Calculated properties

LDA run on TaVSi₄ in #3, (100) plane strained biaxially by +2% finished: lattice constant a = 4.606 Å, lattice constant b = 13.06 Å, lattice constant c = 4.721 Å, density = 6.996 g/cm³, mean distance to the nearest neighbour = 2.525 Å, shortest distance from Si to its first shell of neighbours = 2.480 Å
GGA-PBE run on TaVN₂ in #174, at a pressure of 3 GPa finished: lattice constant a = 5.067 Å, lattice constant c = 5.624 Å, density = 10.36 g/cm³, mean distance to the nearest neighbour = 2.012 Å, shortest distance from V to its first shell of neighbours = 1.925 Å, longest distance from V to its first shell of neighbours = 2.082 Å
GGA-PBEsol run on Ti2N2O in Cmc21 finished: lattice constant a = 10.02 Å, lattice constant b = 5.979 Å, lattice constant c = 5.423 Å, density = 2.858 g/cm³, mean distance to the nearest neighbour = 1.842 Å, shortest distance from O to its first shell of neighbours = 1.810 Å
r²SCAN run on ZnGaAlSe₄ in #82, at a pressure of 2 GPa finished: lattice constant a = 5.484 Å, lattice constant c = 10.81 Å, density = 4.880 g/cm³, mean distance to the nearest neighbour = 2.397 Å, shortest distance from Al to its first shell of neighbours = 2.386 Å, longest distance from Al to its first shell of neighbours = 2.386 Å